{"compound": "a-InGaZnO4 (low density, 4.75 g/cc)", "system": "In atom (neighbours O at 2.07, 2.10, 2.11, 2.23, 2.41 and 2.54 Å; nearest metal In at 3.13 Å; 5.54 Å from the defect) at an O vacancy holding one H (charge 0; as H on metal; the missing O was bonded to 3 In; nearest metals In at 2.3 Å, In at 2.3 Å, In at 3.0 Å, Zn at 3.2 Å and Ga at 3.2 Å)", "method": "r2SCAN meta-GGA", "remark": "not checked against measurements; a learned potential made the glass; this method's Ga and In couplings were 30 to 70% too small in two measured radicals; the isotropic part lacks core polarization; this form is never the stable one in HSE06", "A_iso(¹¹⁵In) [MHz]": 83.8, "¹¹⁵In A-tensor principal value (smallest by absolute value) [MHz]": 82.8, "A_mid(¹¹⁵In) (hyperfine principal value of intermediate magnitude) [MHz]": 83.8, "¹¹⁵In HFCC (largest-magnitude principal component) [MHz]": 84.9}